According to r2SCAN, a (1 0 3)-oriented surface of tetragonal ThRh2Si2 [I4/mmm] has a surface energy σ of 1.57 J/m^2.
According to LDA, a (3 3 1)-oriented surface of C15 TaV2 [Fd-3m] has a surface energy σ of 3.23 J/m^2.
At the r2SCAN level, a (2 0 1)-oriented surface of orthorhombic BaCu2Se2 shows a surface energy σ of 0.54 J/m^2.
At the r2SCAN+rVV10 level, a (11-20)-oriented surface of rhombohedral double perovskite Ba2BiTaO6 shows a surface energy σ of 0.75 J/m^2.
At the r2SCAN level, a (1 3 0)-oriented surface of orthorhombic Ta3SiC [Cmcm] shows a surface energy σ of 1.89 J/m^2.
According to r2SCAN+rVV10, the (021) surface of C49 TiSi2 [Cmcm] has a surface energy σ of 1.86 J/m^2.
According to r2SCAN, a (10-12)-oriented surface of hexagonal Cu2HfGa [P63/mmc] has a surface energy σ of 2.00 J/m^2.
According to r2SCAN, the (001) surface of BiZr4Te3 [Pmmn] has a surface energy σ of 0.09 J/m^2.
At the r2SCAN+rVV10 level, a (2 1 3)-oriented surface of tetragonal zirconium tetrafluoride (ZrF4) [I4/mmm] shows a surface energy σ of 0.30 J/m^2.
At the r2SCAN level, a (1 1 -2)-oriented surface of monoclinic Ca2Mg(BO3)2 [C2/m] shows a surface energy σ of 0.67 J/m^2.
At the r2SCAN level, a (0 4 1)-oriented surface of orthorhombic Ti5Ir [Cmmm] shows a surface energy σ of 2.14 J/m^2.
According to RPBE, the (10-13) surface of ErMn6Sn6 [P6/mmm] has a surface energy σ of 0.97 J/m^2.
According to r2SCAN, the (10-13) surface of Pd2HfGa [P63/mmc] has a surface energy σ of 1.73 J/m^2.
At the r2SCAN level, a (1 0 -1)-oriented surface of triclinic InTi8Nb8Sb7O48 [P1] shows a surface energy σ of 0.91 J/m^2.
According to r2SCAN, a (0 0 1)-oriented surface of tetragonal BaMn2Ge2 [I4/mmm] has a surface energy σ of 0.83 J/m^2.
According to PBEsol, a (10-10)-oriented surface of hexagonal Zr3Ti2Si3 [P63/mcm] has a surface energy σ of 2.33 J/m^2.